GeSi4C4Sn in Imm2, +2% biaxial strain in the (001) plane | PBE | density of states within about 0.2 eV of the Fermi level: 0.111 states/eV per atom | energy relative to the unstrained cell: 9.105 meV/atom | mean in-plane stress, positive in tension: 5.479 GPa
monoclinic Mg3 O8 Zn5 in Cm | vdW-DF2 | volume: 13.5 Å³ per atom
tetragonal Ba3 Hf1 O9 Zr2 in P4/mmm | PBE | formation energy: -3.30 eV per atom
AlP in P-6m2 | GFN1-xTB (tight binding) | volume: 18.2 Å³ per atom
orthorhombic Br1 Cl4 Li5 in Immm, +1.2% (010) biaxial strain | HSE06@PBE | calculated smallest direct gap: 6.795 eV
tetragonal Al1 As2 Ga2 Sb1 in I-4m2 | PBE | formation energy: -0.30 eV per atom
cubic Eu3 In4 Ir4 in I-43m | PBE+U | net magnetic moment: 1.95 μB per atom
TaNbRu2 in P4/mmm, +1.5% biaxial strain in the (001) plane | PBEsol | strain normal to the (001) plane: -1.706 %